Crystal  Symmetry  Method  Electronic DOS in a window of about ±0.2 eV centered on the Fermi energy [states/eV per atom]  Largest local magnetic moment (spin contribution) [μB]  Largest magnitude of the atomic orbital moment μL [μB]
FeRhCu2  P4/mmm, tetragonal  r2SCAN+SOC  0.604  3.335  0.057